Simulation summary

Formula  Symmetry  Theory  Density-of-states mass of the electrons [mₑ]  Electron mass in the lightest direction [mₑ]  Electron mass in the heaviest direction [mₑ]  Electrons' distance to the next band at their edge [eV]  Density-of-states mass of the holes [mₑ]  Hole mass in the lightest direction [mₑ]
geikielite (MgTiO3)  R-3  r2SCAN+rVV10  18.30  4.03  12.5  0.26  15.20  3.64
PbCd2F6  P-31m, trigonal  r2SCAN+rVV10  0.68  0.64  0.82  3.32  2.08  1.31